- Mn0.75In0.25Pd3 (I4/mmm, tetragonal), disordered solid solution: r²SCAN average magnitude of the local Mn spin moment (atomic spheres) 4.20 Bohr magnetons, average magnitude of the local Pd spin moment (atomic spheres) 0.10 Bohr magnetons
- AlF3 (Pm-3m), (110) surface, ending in half a plane of F over AlF, from the bulk band edges: r²SCAN electron affinity χ 4.33 eV
- β-gallia, vacancy–nitrogen defect pair (VGa–NO): r²SCAN (remark: N_O–v_Ga(-4) may not be converged; N_O–v_Ga can rearrange into a lower defect; v_Ga can rearrange into a lower defect) E_bind (positive if bound) for N_O^{-1} + V_Ga^{-3} -> (N_O-V_Ga)^{-4} -1.20 eV
- monoclinic HgCu2SiSe3S (010) (Cm, monoclinic), Cu-terminated, with Se beneath, from the bulk band edges: HSE06 electron affinity χ 4.87 eV
- orthorhombic BiLuO3 (Pnma, orthorhombic), missing bismuth atom (VBi), at the allowed chemical potentials that minimize its formation energy: r2SCAN with HSE06 band edges (remark: further charges may be stable; From another starting structure this defect rearranged the whole cell, so a lower form exists, its energies are upper limits, and its levels may be wrong) E_f(q = -2, E_F = E_VBM) 5.11 eV, E_f(q = -3, E_F = E_VBM) 5.96 eV
- orthorhombic Ga2Au2AgMgY3 (011) (Amm2, orthorhombic), Mg-terminated, with Au beneath and, on the other side, Ga-terminated, with YAg beneath: r²SCAN mean surface energy γ 1.28 J m-2, average of the principal surface stresses (mean of both faces, tension positive) 1.4 N/m
- titanium(III) nitride (TiN), fluorine–vacancy pair moving on the nitrogen sublattice: r²SCAN 3D migration energy barrier E_m 2.72 eV, highest saddle-point energy for solute jumps 1.84 eV
- cubic CdNi4Pr (111) (F-43m, cubic), terminated by half a plane of Cd, with Ni beneath: r²SCAN electron work function 3.82 eV
- rhombohedral Pt3Ru2 (0001) (R-3m, rhombohedral), Pt-terminated, with Pt and Ru beneath: r²SCAN electron work function 5.84 eV
- Sb16Se21S3 (P-1), neutral S vacancy, site 2i at 0.12 0.81 0.3, S-rich: r2SCAN+rVV10 formation enthalpy 1.60 eV
- tetragonal Al2NiCo (102) (P4/mmm, tetragonal), Al2NiCo-terminated, with Al2NiCo beneath: r²SCAN surface formation energy 2.07 J m-2
- hexagonal lanthanum(III) oxide, vacancy–zirconium defect pair (VLa–ZrLa): PBE0 (remark: a level of Zr_La(0) may be missing) E_bind (positive if bound) for Zr_La^{0} + V_La^{-3} -> (Zr_La-V_La)^{-3} 0.41 eV
- monoclinic Zn3Se2S (Cc, monoclinic), sulfur-site fluorine (FS), at the allowed chemical potentials that minimize its formation energy: r2SCAN with HSE06 band edges E_f(q = +1, E_F = E_VBM) -0.29 eV, E_f(q = 0, E_F = E_VBM) 2.20 eV, E_f(q = -1, E_F = E_VBM) 3.93 eV
- C11H18CdO10 (P-1), (101) surface, ending in H (out of CdC11H5O5) over half a plane of H, O, 2 H, 2 H, half a plane of H, 2 O, CdC11H4O5 (out of CdC11H5O5) and 3 H, from the bulk band edges: r2SCAN+rVV10 ionization potential 5.44 eV
- trigonal ordered Mg0.5Zn0.5O (P3m1, trigonal), magnesium-site lithium (LiMg), at the allowed chemical potentials that minimize its formation energy: r2SCAN with HSE06 band edges (remark: further charges may be stable) E_f(q = 0, E_F = E_VBM) 1.46 eV, E_f(q = -1, E_F = E_VBM) 2.42 eV
- monoclinic Ga6Sr5O14 (P21/c, monoclinic), missing gallium atom (VGa), 4e site (0.39, 0.06, 0.21): r2SCAN with HSE06 band edges (remark: further charges may be stable) (+3/+2) level relative to the valence band maximum 0.39 eV, (+3/+2) level's depth below the conduction band minimum 4.38 eV, (+2/+1) level relative to the valence band maximum 0.83 eV, (+2/+1) level's depth below the conduction band minimum 3.93 eV, (+1/-1) level relative to the valence band maximum 1.55 eV, (+1/-1) level's depth below the conduction band minimum 3.21 eV
- tetragonal Sc5SiSe4 (001) (I4/m, tetragonal), Sc5SiSe4-terminated, with Sc5SiSe4 beneath: r²SCAN surface formation energy 0.61 J m-2
- tetragonal Cu6Ca2P5 (001) (I4/mmm, tetragonal), terminated by half a plane of P, with 2 Cu, P and Ca beneath: r²SCAN electron work function 5.69 eV
- K2NaInSb2 (Cmce), (130) surface, ending in K over Sb, K, NaIn, Sb, K and Sb, from the bulk band edges: r2SCAN+rVV10 ionization potential 2.89 eV
- Co0.5Zn0.5TiO3 (R-3, rhombohedral), disordered solid solution: HSE06 theoretical electronic band gap 3.72 eV
- rhombohedral samarium oxide fluoride, missing oxygen atom (VO): r2SCAN with HSE06 band edges (remark: further charges may be stable; 4f levels left out) (-1/-2) level relative to the valence band maximum 5.71 eV, (-1/-2) level's depth below the conduction band minimum 0.53 eV
- Y5Ta2O12 (C2/m), (11-2) surface, ending in O over TaO4, O and 2 Y: r²SCAN shift of the outer O atoms toward the vacuum, relative to the slab midplane -0.09 angstrom
- monoclinic AgTeO3 (P21/m, monoclinic), missing oxygen atom (VO), Wyckoff position 4f (0.26, 0.06, 0.72): DD-RSH-CAM (0/-2) level relative to the valence band maximum 2.64 eV, (0/-2) level's depth below the conduction band minimum 1.04 eV
- trigonal holmium oxysulfide (Ho2O2S) (P-3m1, trigonal), (0001) surface, O-terminated, with Ho beneath, from the bulk band edges: HSE06 (remark: 4f levels left out) electron affinity χ 1.83 eV
- triclinic RuSi4P4 (P1, triclinic), phosphorus-site sulfur (SP), 1a site (0.16, 0.02, 0.32), most favorable growth conditions for the defect: r2SCAN with HSE06 band edges (remark: further charges may be stable) E_f(q = +1, E_F = E_VBM) -0.35 eV, E_f(q = 0, E_F = E_VBM) 1.67 eV, E_f(q = -1, E_F = E_VBM) 3.50 eV
- tetragonal CuHf4P (101) (P4/mcc, tetragonal), terminated by 2 Hf, with CuP beneath: r²SCAN direction-averaged surface stress (tensile positive) 2.3 N/m
- rhombohedral TaNSe (R-3m, rhombohedral): r2SCAN+rVV10 monolayer electron affinity χ 5.19 eV, layer thickness between outermost atomic planes 6.24 angstrom, strain ε of the layer when freed from the bulk 0.0 %, layer-to-layer distance in the crystal 9.50 angstrom, minimum interatomic separation between neighbouring layers 3.83 angstrom
- trigonal RhPBr2 (P3m1, trigonal): r2SCAN+rVV10 heat of formation -0.65 eV atom⁻¹
- aluminium nitride (AlN), yttrium–lithium defect pair (YAl–LiAl): PBE0 E_bind (positive if bound) for Li_Al^{-1} + Y_Al^{0} -> (Li_Al-Y_Al)^{-1} 0.29 eV, E_bind (positive if bound) for Li_Al^{-2} + Y_Al^{0} -> (Li_Al-Y_Al)^{-2} 0.18 eV
- CdGaSbSe (R3m), Se on Sb's site, in the growth that favours it most: r2SCAN+rVV10 with HSE06 band edges E_f(q = +1, E_F = E_VBM) 0.07 eV, E_f(q = 0, E_F = E_VBM) 1.02 eV
- cadmoselite (cadmium(II) selenide), native cadmium interstitial (Cd_i): r2SCAN+rVV10 with HSE06 band edges (remark: further charges may be stable) (+2/+1) level relative to the valence band maximum 1.33 eV, (+2/+1) level's depth below the conduction band minimum 0.26 eV, (+1/0) level relative to the valence band maximum 1.56 eV, (+1/0) level's depth below the conduction band minimum 0.02 eV
- beta-BaV2P4O14 (010), terminated by half a plane of Ba, with O beneath, from the bulk band edges: r2SCAN+U ionization potential 4.86 eV